{"compound": "the reaction CH2CCHCCH2* → CH2CCH* + CH2C* on Al/Sc-terminated Al3Sc(111)", "method": "harmonic transition-state theory on r2SCAN+rVV10//rev-vdW-DF2", "remark": "the same calculation in rev-vdW-DF2 missed its lab check on barriers", "log10(kf/s⁻¹) at 200 °C": 1.5, "log10(kf/s⁻¹) at 300 °C": 3.7, "log10(kf/s⁻¹) at 400 °C": 5.2, "log10 of the reverse rate coefficient in s⁻¹ per surface site at 300 °C, for unit coverages of the reacting species": 4.4}